Calculated properties

[r2SCAN+U+rVV10] Be2MnI8 [C2/m]: Mn-site μ_spin magnitude (incl. SOC) = 4.30 Bohr magnetons, spin contribution to the total magnetic moment with SOC = 3.43 μB per formula unit
[r²SCAN] TaCoZn [Cmcm]: ⟨ε2^inter⟩ (800–2500 nm) = 31
[r2SCAN shifted to the HSE06 gap] GaVO4 [Pnc2]: photon energy hν at the 1 per micron onset of direct absorption = 3.50 eV, theoretical absorption edge offset above Eg = 0.09 eV, photon energy hν at the 10 per micron onset of direct absorption = 3.56 eV, direct-transition absorption coefficient α(589 nm) = 0.00 per μm, ideal solar conversion efficiency of a 0.5 micron thick PV cell without phonon-assisted absorption = 1.2 %
[r2SCAN shifted to the HSE06 gap] monoclinic YGeF₇ [#14]: n(589 nm, E ⊥ ab) = 1.46, b-axis refractive index at 589 nm = 1.46, RI at 589 nm (along a) = 1.47
[r2SCAN+rVV10 shifted to the HSE06 gap] C12H17NO2S4 [P-1]: photon energy hν at the 1 per micron onset of direct absorption = 4.57 eV, theoretical absorption edge offset above Eg = 0.07 eV, photon energy hν at the 10 per micron onset of direct absorption = 4.77 eV, direct-transition absorption coefficient α(589 nm) = 0.00 per μm, ideal solar conversion efficiency of a 0.5 micron thick PV cell without phonon-assisted absorption = 0.0 %
[r²SCAN] trigonal InAg₆La₂ [#164]: La 5d orbital occupancy per atom = 2.2, DOS-weighted average of E − EF over occupied La 5d states = -2.12 eV, La 4f orbital occupancy per atom = 0.1, DOS-weighted average of E − EF over occupied La 4f states = -1.90 eV, Ag 4d orbital occupancy per atom = 9.8, DOS-weighted average of E − EF over occupied Ag 4d states = -4.96 eV
[r2SCAN+rVV10] triclinic RbSbSe₂ [#2]: shortest Sb–Se distance = 2.54 Å, shortest Rb–Se distance = 3.36 Å
[r2SCAN+U+rVV10] monoclinic VInZnCl₆ [#5]: magnetization M = 0.22 μB per atom
[r²SCAN] rhombohedral Zr₂SbS [#160]: theoretical energy band gap = 0.00 eV
[r²SCAN] monoclinic RhScY₃ [#12]: Js = 0.082 T, electron spin polarisation at εF = 11 %
[r2SCAN+U] orthorhombic Cu₃O₆Se [#63]: average atomic basin volume of copper from Bader analysis = 11.1 Å³, average atomic basin volume of selenium from Bader analysis = 8.8 Å³, average atomic basin volume of oxygen from Bader analysis = 14.1 Å³
[r²SCAN] Pb2TiF8 [C2/m]: out-of-plane hole effective mass (⊥ ab) = 0.79 m₀, hole effective mass along the b axis = 2.6 m₀, hole effective mass along [100] = 3.2 m₀